Calculated properties

r²SCAN+rVV10 gives ZrCl4 (space group Pca21) a formation energy of -2.16 eV/atom. Measurements on ZrCl4 (P2/c) find a formation enthalpy of -982 kJ/mol (298 K).
r²SCAN+rVV10 gives Li2Rh3 (space group Pnma) a formation energy of 0.03 eV/atom.
GGA-PBE predicts that La$_2$Pd$_9$Al$_8$ (space group #166) has a formation energy of -0.81 eV/atom.
r²SCAN predicts that Fe7Co9 (space group Pm-3m) has a formation energy of -0.18 eV/atom.
r²SCAN gives Fe$_3$Co$_5$Si$_6$ (space group #2) a formation energy of -0.35 eV/atom.
GGA-PBE predicts that Fe$_2$CoGa (space group #215) has a formation energy of -0.15 eV/atom.
r²SCAN gives ZnAlPSe (space group #55) a formation energy of -0.74 eV/atom.
r²SCAN gives Mn$_3$RhC (space group #221) a formation energy of -0.17 eV/atom.
r²SCANh gives Ba2YBiO6 (space group R-3) a formation energy of -2.67 eV/atom.
r²SCAN predicts that scheelite-type CaZnF$_4$ has a formation energy of -3.41 eV/atom.
GGA-PBE predicts that LiCa$_4$B$_3$N$_6$ (space group #229) has a formation energy of -1.15 eV/atom.
r²SCAN gives NaYSi$_2$O$_6$ (space group #14) a formation energy of -3.16 eV/atom.
r²SCANh predicts that indium orthotantalate (InTaO$_4$) (space group #30) has a formation energy of -2.62 eV/atom.
r²SCAN predicts that La$_3$Ir$_2$Pt (space group #167) has a formation energy of -0.97 eV/atom.
r²SCAN+rVV10 predicts that Cs2NaCrCl6 (space group Fm-3m) has a formation energy of -2.08 eV/atom.
r²SCANh predicts that ordered AgTe$_{0.5}$S$_{1.5}$ (space group #9) has a formation energy of -0.11 eV/atom.
HSE gives MnRhO$_3$ (space group #146) a formation energy of -1.34 eV/atom.
HSE06+D3 gives AgTiO2F (space group I212121) a formation energy of -2.31 eV/atom.
r²SCAN+U predicts that LiCoSO$_3$F$_3$ (space group #2) has a formation energy of -2.10 eV/atom.
r²SCAN predicts that RhO2H (space group Pnnm) (no spin) has a formation energy of -1.02 eV/atom.
r²SCAN predicts that Eu$_4$N$_3$Cl (space group #166) has a formation energy of -1.50 eV/atom.
GGA-PBE predicts that GdMgAg (space group P-62m) has a formation energy of -0.28 eV/atom.
r²SCAN predicts that Sr$_2$PaCmO$_6$ (space group #14) has a formation energy of -3.54 eV/atom.
r²SCAN gives CaTiN$_2$ (space group #129) a formation energy of -1.65 eV/atom.
GGA-PBE gives KTiO(BO$_3$) (space group #143) a formation energy of -2.60 eV/atom.
r²SCANh gives strontium zincate (SrZnO$_2$) (space group #62) a formation energy of -2.33 eV/atom.
r²SCAN gives UAlSi (space group #187) a formation energy of -0.32 eV/atom.
r²SCAN gives ScIr$_3$ (space group #123) a formation energy of -0.64 eV/atom.
r²SCAN+rVV10 gives Tl$_2$Cu$_3$O$_2$(SO$_4$)$_2$ (space group #2) a formation energy of -1.14 eV/atom.
GGA-PBE gives AgCrP2Se6 (space group C2) a formation energy of -0.25 eV/atom.
r²SCAN gives SrAgF4 (space group I4/mcm) a formation energy of -2.80 eV/atom.
r²SCAN+U gives lithium nickel vanadate (LiNiVO$_4$) (space group #63) a formation energy of -2.12 eV/atom.